First-principles data

Within r²SCAN+rVV10, a two-dimensional crystal of ordered WSe0.5Te1.5 in #6 (2 layers) is found to have a N(E) within ~0.2 eV of EF of 0.163 states/eV per atom. A (010)-oriented surface of SrCaAuZn in #38 (4.3 Å film) was studied in r²SCAN, where its N(E) within ~0.2 eV of EF equals 0.731 states/eV per atom. A (110)-oriented surface of NbV4Fe5 in #123 (5.9 Å film) was studied in PBEsol, where its N(E) within ~0.2 eV of EF equals 0.934 states/eV per atom. Ti2Pd2Ag in #127 was studied in HSE06, where its N(E) within ~0.2 eV of EF equals 0.503 states/eV per atom. Within vdW-DF, a (11-20)-oriented surface of TiTaW in #156 (9.0 Å film) is found to have a N(E) within ~0.2 eV of EF of 1.145 states/eV per atom. Within PBEsol, MnRuNiAl in #216 is found to have a N(E) within ~0.2 eV of EF of 0.668 states/eV per atom, a mean Fermi velocity ⟨vF⟩ of 1.578 10⁵ m/s, a spin polarization near the Fermi level of 72.24 %, an arithmetic mean of the Voigt and Reuss shear moduli of 98.20 GPa, an E_VRH of 254.0 GPa and a C11 of 286.8 GPa. Within HSE06, a (100)-oriented surface of Ni2AgSn in #40 (6.6 Å film) is found to have a N(E) within ~0.2 eV of EF of 0.371 states/eV per atom. Hf3Mn2Fe in #123 was studied in vdW-DF2, where its N(E) within ~0.2 eV of EF equals 0.928 states/eV per atom, its spin polarization near the Fermi level equals -39.05 % and its maximum atom-resolved spin moment equals 0.528 μ_B. Within HSE06, Mg3Y3RhPd2 in #189 is found to have a N(E) within ~0.2 eV of EF of 0.580 states/eV per atom. A (110)-oriented surface of ScAgCuIn in #216 (9.2 Å film) was studied in r²SCAN+D3(BJ), where its N(E) within ~0.2 eV of EF equals 0.531 states/eV per atom. Within r²SCAN+SOC, LaSc5Rh4 in P4/mmm (remark: doubtful) is found to have a N(E) within ~0.2 eV of EF of 0.575 states/eV per atom. Within r²SCAN+rVV10, a (010)-oriented surface of LiAg3Ru2O6 in #12 (13.3 Å film) is found to have a N(E) within ~0.2 eV of EF of 0.286 states/eV per atom, a spin polarization near the Fermi level of -56.80 % and a maximum atom-resolved spin moment of 1.250 μ_B. Within MS0, a thin film exposing the (100) face of V2Al3 (about 9 Å thick ({310} on the underlying cubic axes), with In for the outermost Al) is found to have a N(E) within ~0.2 eV of EF of 0.789 states/eV per atom. Within HSE06, a (010)-oriented surface of Y6Bi3TeSe2 in #12 (19.2 Å film) is found to have a N(E) within ~0.2 eV of EF of 0.399 states/eV per atom. Within r²SCAN, a (100)-oriented surface of FeCoNi3 in #107 (6.1 Å film) is found to have a N(E) within ~0.2 eV of EF of 0.878 states/eV per atom, a spin polarization near the Fermi level of -67.72 % and a maximum atom-resolved spin moment of 3.177 μ_B. Within r²SCAN+rVV10, a (001)-oriented surface of Cr2Rh3Pt4 in #12 (22.9 Å film) (remark: not the ground state; doubtful) is found to have a N(E) within ~0.2 eV of EF of 1.067 states/eV per atom, a spin polarization near the Fermi level of 34.57 % and a maximum atom-resolved spin moment of 3.211 μ_B. Within HISS, a thin film exposing the (110) face of BaCaZn (about 11 Å thick) is found to have a N(E) within ~0.2 eV of EF of 0.809 states/eV per atom. Within PBEsol, a thin film exposing the (010) face of Ba3In2Bi4 (about 7 Å thick (on the ordered crystal's own axes), with Tl for the outermost In) is found to have a N(E) within ~0.2 eV of EF of 0.334 states/eV per atom. Within HSE06, a (10-10)-oriented surface of ScPd2Sn in #194 (11.6 Å film) (remark: doubtful) is found to have a N(E) within ~0.2 eV of EF of 0.379 states/eV per atom. Within BEEF-vdW, a (010) film of Ag2SnSe3 (about 13 Å thick ({110} on the underlying cubic axes)) is found to have a N(E) within ~0.2 eV of EF of 0.068 states/eV per atom. A (100)-oriented surface of Ca6ZnAl in #139 (10.5 Å film) was studied in r²SCAN+rVV10, where its N(E) within ~0.2 eV of EF equals 0.716 states/eV per atom. Within PBEsol, a (100)-oriented surface of PbTe2 in #140 (3.4 Å film) is found to have a N(E) within ~0.2 eV of EF of 0.866 states/eV per atom. A (101) film of Pt3Ga (about 9 Å thick, with Ni for the outermost Pt) was studied in HSE06, where its N(E) within ~0.2 eV of EF equals 0.290 states/eV per atom, its spin polarization near the Fermi level equals -12.36 % and its maximum atom-resolved spin moment equals 1.000 μ_B. The (11-20) surface of Ni3GeSi in P-6m2 (7.6 Å film) was studied in HSE06, where its N(E) within ~0.2 eV of EF equals 0.333 states/eV per atom.